Simulation summary

| crystal | symmetry | system | method | remark | surface energy γ [J/m2] |
|---|---|---|---|---|---|
| Bi3Se2S2(201) surface | C2/m | - | r²SCAN+rVV10 | perhaps lowered by a distortion | 0.27 |
| CsSc2Si2Te2 | P-3m1 | (01-11) surface | r2SCAN meta-GGA | - | 0.31 |